Calculated properties

r2SCAN ΔSCF on r2SCAN+rVV10 geometries predicts that a C atom (in C7H6O; bonded to H and 2 C; one of 5 alike) of reacted benzaldehyde (turned into C8H9O (with CH3 from the slab, on Si)) on amorphous SiO2 with 4.1 Si-CH3 per nm² (coverage 0.69 per nm²) (remark: not checked against measurements; one small patch, and a learned potential made the glass; other products may be lower) has a core-level C 1s binding-energy shift (relative to C bonded to H and 2 C in gaseous benzaldehyde, 1.39 and 1.39 Å from its heavy neighbours) of -1.62 eV, an initial-state part of the C 1s shift (relative to C bonded to H and 2 C in gaseous benzaldehyde, 1.39 and 1.39 Å from its heavy neighbours) of -1.01 eV and a final-state (screening) part of the C 1s shift (relative to C bonded to H and 2 C in gaseous benzaldehyde, 1.39 and 1.39 Å from its heavy neighbours) of -0.61 eV.